Simulation summary

GeAsSe in Pnna by HSE06+D3 → total magnetic moment per atom 0.00 μB/atom
Na<sub>4</sub>RhH<sub>4</sub> in I4/m by DFT-r2SCAN → total magnetic moment per atom 0.00 μB/atom
CsBaSb in P4/nmm by DFT-r2SCAN → total magnetic moment per atom 0.00 μB/atom
AgGeS in P-3m1 by HSEsol → total magnetic moment per atom 0.00 μB/atom
Cs<sub>2</sub>CoUO<sub>6</sub> in Immm by r2SCAN+U → total magnetic moment per atom 0.00 μB/atom
CsKHgGe in Pbcm by r2SCAN+rVV10 → total magnetic moment per atom 0.00 μB/atom
Ta<sub>3</sub>Ru<sub>2</sub> in C2/m by DFT-r2SCAN → total magnetic moment per atom 0.00 μB/atom
Cs<sub>2</sub>Cu<sub>3</sub>SnF<sub>12</sub> in P2<sub>1</sub>/c by DFT-r2SCAN → total magnetic moment per atom 0.00 μB/atom